Calculated properties

RaPbTeO6 (P312, No. 149); r2SCAN+rVV10; calculated direct band gap 2.296 eV
Hg2STe (I-42d), (110) surface, 8.8 Å film; HSE06 hybrid DFT; calculated direct band gap 1.453 eV
SrZn2F6 (11-20) surface (P-31m, No. 162), slab thickness = 8.0 Å; HSE06 hybrid DFT; calculated direct band gap 6.693 eV
pyrite-type PbO2 (001) surface, slab thickness = 8.1 Å; HSE06 hybrid DFT; calculated direct band gap 1.402 eV
Cs2BaI4 (010) surface (C2/m, No. 12), slab thickness = 10.2 Å; HISS; calculated direct band gap 4.720 eV
Sb2S2Te (R3m, No. 160), two-dimensional (2D) nanosheet, 2L; HSE06+D3(BJ); calculated direct band gap 0.654 eV
Mg2HfO4 (100) surface (C2/m, No. 12), slab thickness = 10.6 Å; HISS+SOC; calculated direct band gap 6.567 eV
PbSnPo2 (R-3m), (11-20) surface, 4.6 Å film; HSE06 hybrid DFT; calculated direct band gap 1.061 eV
Cu2GaAsSe4 (100) surface (I-42m, No. 121), slab thickness = 5.7 Å; N12-SX; calculated direct band gap 0.574 eV
PbF3, film, in (001) orientation,, about 9 Å thick, with bromine in place of the outermost fluorine; HISS; calculated direct band gap 3.929 eV
Al5PAsSb3 (11-20) surface (R3m, No. 160), slab thickness = 4.2 Å; DFT-LDA; calculated direct band gap 1.845 eV
SiS (Cmc21), sheet, 4 layers; HISS (remark: doubtful: the cells may differ in a second way, such as a distortion that only some of them made, so their differences needn't come from the stated change); calculated direct band gap 1.174 eV
SrO3 (Aea2); r2SCAN meta-GGA; calculated direct band gap 2.884 eV
Cs2AgAuCl2Br4 (100) surface (I4/mmm, No. 139), slab thickness = 3.8 Å; DFT (PBEsol); calculated direct band gap 1.058 eV
Mg2RuH6 (Fm-3m), (111) surface, 11.4 Å film; DFT (PBEsol); calculated direct band gap 2.996 eV
Ag2O3 (110) surface (Fdd2, No. 43), slab thickness = 16.2 Å; r2SCAN+D4; calculated direct band gap 0.270 eV
Al5P3As2 (010) surface (Cm, No. 8), slab thickness = 7.8 Å; mBEEF; calculated direct band gap 1.919 eV
BaMg2FeH8 (10-10) surface (P-3m1, No. 164), slab thickness = 3.9 Å; HSE06 hybrid DFT; calculated direct band gap 3.682 eV
ZnSnSbBi (11-20) surface (R3m, No. 160), slab thickness = 9.1 Å; HSE06 hybrid DFT; calculated direct band gap 0.467 eV
TlCdInBr6 (P312); HISS; calculated direct band gap 3.865 eV
HfPt2S6 (R-3, No. 148), two-dimensional (2D) nanosheet, number of layers: 1; optB88-vdW; calculated direct band gap 1.627 eV
KCuH2 (C2/m, No. 12); HISS; calculated direct band gap 3.037 eV
ZnSb2 (001) surface (P21/c, No. 14), slab thickness = 8.6 Å; HSE06 hybrid DFT; calculated direct band gap 1.216 eV
LaAs2 (001) surface (P21/c, No. 14), slab thickness = 15.2 Å; HISS+SOC; calculated direct band gap 0.991 eV
Sc2Ga3AlN6 (C2/m, No. 12); HISS+SOC; calculated direct band gap 3.586 eV
Pb2SnS2Te (10-10) surface (P-3m1, No. 164), slab thickness = 11.1 Å; HSE06 hybrid DFT (remark: doubtful: the cell's symmetry or starting geometry may have kept it from a lower structure); calculated direct band gap 1.265 eV
SrLa2SnO6 (001) surface (P21/c, No. 14), slab thickness = 6.0 Å; N12-SX; calculated direct band gap 3.895 eV
Rb3AuSn4 (Pmmn, No. 59); HISS; calculated direct band gap 1.318 eV
Pb3CdSeTe3 (010) surface (Amm2, No. 38), slab thickness = 13.2 Å; HISS (remark: doubtful: the cell's symmetry or starting geometry may have kept it from a lower structure); calculated direct band gap 0.970 eV
Ge2Bi2S5 (P-3m1, No. 164), two-dimensional (2D) nanosheet, 2L; HSE06 hybrid DFT; calculated direct band gap 1.088 eV
Cs2PdI2Cl4 (100) surface (I4/mmm, No. 139), slab thickness = 12.1 Å; HSE06 hybrid DFT; calculated direct band gap 1.972 eV
Sc2Te3 (Immm), (010) surface, 14.4 Å film; HISS; calculated direct band gap 1.388 eV